{"compound": "amorphous indium-zinc oxide (1:2 In:Zn)", "system": "O atom (bonded to 1 In and 3 Zn at 1.91 to 2.12 Å), pristine structure from quench run 1", "method": "HSE06 on r²SCAN geometries", "remark": "such values missed their lab check; a learned potential made the glass", "¹⁷O quadrupole coupling constant (C_Q) [MHz]": 2.90}
{"compound": "diamond cubic elemental silicon", "space_group": "Fd-3m", "system": "Al_Si–Ge_Si pair, charge -1, atom: Ge with 3 Si at 2.38 Å and 1 Al at 2.43 Å, part of the defect", "method": "r²SCAN ΔSCF", "remark": "such values missed their lab check; one k-point can split like atoms by about 0.3 eV", "Ge 2p XPS chemical shift vs. Ge on the Si site (q = 0) [eV]": -0.75, "Ge 2p initial-state CLS vs. Ge_Si (q = 0) [eV]": -0.72, "final-state contribution to the Ge 2p core-level shift relative to Ge on the Si site in charge state 0 [eV]": -0.03}
{"compound": "amorphous InGaZnO4 (cooled at 270 K/ps)", "system": "O atom (bonded to 2 In and 1 Ga; to 3 In and 1 Ga without the defect; 3.62 Å from the defect) at an O vacancy (charge +2; the missing O was bonded to 1 In, 1 Ga and 1 Zn; nearest metals Zn at 2.1 Å, In at 2.5 Å, Ga at 3.0 Å, Ga at 3.1 Å and Ga at 3.5 Å)", "method": "HSE06 on r²SCAN geometries", "remark": "such values missed their lab check; a learned potential made the glass", "¹⁷O quadrupole coupling constant (C_Q) [MHz]": 4.32}
{"compound": "gas-phase reaction BMe2(vinyl) → BHMe2 + C2H2", "method": "ωB97M(2)//PBE0-D3(BJ)", "remark": "not checked against measurements", "reaction enthalpy at 298 K [kJ mol⁻¹]": 195.1}
{"compound": "amorphous gallium-zinc oxide (2:1 Ga:Zn)", "system": "O atom (bonded to 2 Ga and 1 Zn; 3.42 Å from the defect) at interstitial H (charge -1; as H on metal; nearest metals Ga at 1.7 Å, Ga at 1.8 Å, Ga at 3.2 Å, Ga at 3.3 Å and Ga at 3.6 Å)", "method": "HSE06 on r²SCAN geometries", "remark": "such values missed their lab check; a learned potential made the glass; usually not the lowest form at this charge; includes a lasting rearrangement of the glass", "¹⁷O quadrupole coupling constant (C_Q) [MHz]": 4.27}
{"compound": "Ca2AgSi3", "space_group": "Fmmm", "system": "r2SCAN-relaxed structure, a < b < c", "method": "r²SCAN + Boltzmann transport with a constant mean free path", "remark": "not checked against measurements", "three-axis average of the transverse orbital MR at a field-mean free path product of 100 T nm [%]": 0.70, "three-axis average of the transverse orbital MR at a field-mean free path product of 1000 T nm [%]": 35, "three-axis-averaged longitudinal orbital magnetoresistance at Bλ = 100 T·nm [%]": 0.16, "three-axis-averaged longitudinal orbital magnetoresistance at Bλ = 1000 T·nm [%]": 2.6}
{"compound": "WF6 on AlN(0001) terminated by a 3:1 mix of NH2 and NH3 on the top Al atoms", "system": "associative (non-dissociative) adsorption at 1.00 nm⁻²", "method": "RPBE-D3//r²SCAN+rVV10", "remark": "not checked against measurements; the gap nearly closes, so it's sensitive to the cell and method; the slab has an unscreened polarization field", "adsorption energy E_ads (negative = exothermic) [eV]": -0.34}
{"compound": "amorphous gallium-zinc oxide (5:1 Ga:Zn)", "system": "O atom (bonded to 2 Ga and 1 Zn; 3.20 Å from the defect) at interstitial H (charge -1; as a hydroxyl; nearest metals Ga at 2.5 Å, Ga at 2.6 Å, Ga at 2.6 Å, Ga at 2.7 Å and Ga at 2.8 Å)", "method": "HSE06 on r²SCAN geometries", "remark": "such values missed their lab check; a learned potential made the glass; metals trap two of the electrons, and in HSE06 such forms are almost never as stable as charge +1", "¹⁷O quadrupole coupling constant (C_Q) [MHz]": 5.28}
{"compound": "loss of CO from FeH2(CO) to give FeH2 in the gas phase", "method": "r²SCAN-D4//ωB97X-D3(BJ)", "remark": "not checked against measurements; a ground state's spin is unsure", "bond strength (BDE, 0 K) [eV]": 0.92}
{"compound": "amorphous Al2O3 with 7.2 OH/nm²", "system": "reaction CH3S* + H* → MeSH at a full inhibitor layer of methanethiol (bound by MeSH + OH* → CH3S* + H2O; 4.5 per nm²), lateral cell area: 1.11 nm²", "method": "r²SCAN+rVV10", "remark": "this method missed its lab check on layers' densities and losses; an unconfirmed saddle; one patch of a glass that a learned potential made; the slab has a lower form", "activation energy (E_act) [eV]": 0.96}
{"compound": "HfCl4 adsorbed on chlorinated monoclinic HfO2(-111), with 2.3 terminal Cl and 6.9 bridging Cl per nm²", "system": "coverage 0.76 per nm², intact", "method": "HSE06-D3//r²SCAN+rVV10", "remark": "not checked against measurements", "adsorption energy E_ads (negative = exothermic) [eV]": -0.78}
{"compound": "gaseous Sn(NEtMe)3", "system": "name: tris(ethylmethylamido)tin", "method": "ωB97M-V without VV10//ωB97X-D3(BJ)", "remark": "not checked against measurements", "static isotropic electronic polarizability α_iso [Å³]": 29.5}
{"compound": "Cu on Mo's site in free-standing monolayer 2H-MoSe2", "method": "r²SCAN+rVV10", "remark": "such values missed their lab check", "charge-state transition level (+1/0) referenced to the VBM [eV]": 0.04, "charge-state transition level (+1/0) under the CBM [eV]": 1.53, "(+1/0) charge transition level relative to the vacuum level [eV]": -5.54, "charge-state transition level (0/-1) referenced to the VBM [eV]": 1.03, "charge-state transition level (0/-1) under the CBM [eV]": 0.54, "(0/-1) charge transition level relative to the vacuum level [eV]": -4.55}
{"compound": "elementary step Al(CH3CH(CH2)CH3)3Cl* → Al(CH3CH(CH2)CH3)3* + Cl* over the Al–Ir-terminated (110) surface of IrAl", "method": "harmonic transition-state theory on RPBE//rev-vdW-DF2", "remark": "a bond is so stretched that an adsorbate may be little more than its pieces; the barrier may be far too high, as the path may not begin at the reactant's lowest pose; only an estimate, as no saddle converged", "200 °C forward rate constant, log10(k/s⁻¹)": 0.1, "300 °C forward rate constant, log10(k/s⁻¹)": 2.1, "400 °C forward rate constant, log10(k/s⁻¹)": 3.5}
{"compound": "solid Cu(C7H12NS2)2 (C7H12NS2 has SMILES S=C([S-])N1CCCCCC1)", "system": "molecular crystal, space group P21/c, 2 formula units per primitive cell", "method": "r²SCAN-D4//rev-vdW-DF2", "remark": "the same calculation in rev-vdW-DF2 missed its lab check on differences between like compounds", "static-lattice sublimation energy [kJ mol⁻¹]": 172.5, "molar enthalpy of sublimation at T = 298 K, taken as the electronic sublimation energy minus 2RT [kJ mol⁻¹]": 167.5, "D4 vdW part of the vibrationless sublimation energy [kJ mol⁻¹]": 106.0}
{"compound": "amorphous InGaZnO_x (In/Ga/Zn molar ratio 1/1/2)", "system": "O atom (bonded to 2 Ga and 1 Zn; 3.70 Å from the defect) at an O vacancy holding one H (charge -1; as H on metal; the missing O was bonded to 1 In, 1 Ga and 2 Zn; nearest metals In at 1.7 Å, In at 2.1 Å, Zn at 2.2 Å, Ga at 2.7 Å and Zn at 3.2 Å)", "method": "LAK on r²SCAN geometries", "remark": "such values missed their lab check; a learned potential made the glass; metals trap two of the electrons, and in HSE06 such forms are almost never as stable as charge +1; includes a lasting rearrangement of the glass", "¹⁷O quadrupole coupling constant (C_Q) [MHz]": 3.87}